Within detailed balance with unit sticking on optB88-vdW//rev-vdW-DF2, CH3CH(CH3)CH3 adsorbed on Al-terminated γ-TiAl(110) (remark: the same calculation in rev-vdW-DF2 missed its lab check on binding energies) is found to have a log₁₀ of the desorption rate coefficient in s⁻¹ at 200 °C of 11.2, a log₁₀ of the desorption rate coefficient in s⁻¹ at 300 °C of 11.8 and a log₁₀ of the desorption rate coefficient in s⁻¹ at 400 °C of 12.1. TaCl5 on Si-terminated TaSi2(10-12) was studied in detailed balance with unit sticking on r2SCAN+rVV10//rev-vdW-DF2 (remark: the same calculation in rev-vdW-DF2 missed its lab check on binding energies), where its log₁₀ of the desorption rate coefficient in s⁻¹ at 200 °C equals -0.6, its log₁₀ of the desorption rate coefficient in s⁻¹ at 300 °C equals 2.7 and its log₁₀ of the desorption rate coefficient in s⁻¹ at 400 °C equals 4.9. Within detailed balance with unit sticking on optB88-vdW//rev-vdW-DF2, SiCl3N(CH3)2 adsorbed on Si-terminated IrSi(011) (axes b < a < c) (remark: the same calculation in rev-vdW-DF2 missed its lab check on binding energies) is found to have a log₁₀ of the desorption rate coefficient in s⁻¹ at 200 °C of 7.4, a log₁₀ of the desorption rate coefficient in s⁻¹ at 300 °C of 9.3 and a log₁₀ of the desorption rate coefficient in s⁻¹ at 400 °C of 10.6. Within detailed balance with unit sticking on r2SCAN+rVV10//rev-vdW-DF2, Al(acetylacetonato)(CH3)2 on a (110)-oriented Mo substrate (acac: acetylacetonate) (remark: the same calculation in rev-vdW-DF2 missed its lab check on binding energies; some starts fell apart, so it may be short-lived) is found to have a log₁₀ of the desorption rate coefficient in s⁻¹ at 200 °C of -16.3, a log₁₀ of the desorption rate coefficient in s⁻¹ at 300 °C of -9.9 and a log₁₀ of the desorption rate coefficient in s⁻¹ at 400 °C of -5.4.